| crystal | symmetry | theory | E_form [eV/atom] | experiment |
|---|---|---|---|---|
| BaS2 | C2/c | DFT-r2SCAN | -1.67 | - |
| ice XI (H2O) | - | r2SCAN+rVV10 | -1.06 | H2O (ice, P63/mmc): formation enthalpy = -292.72 kJ/mol (298 K) |
| Na2CuAlAs2 | Pmc21 | DFT-HSE06 | -0.50 | - |
| LuI3 | R-3 | HSE06+D3 | -1.53 | formation enthalpy = -548 kJ/mol, or -1.42 eV/atom (298 K) |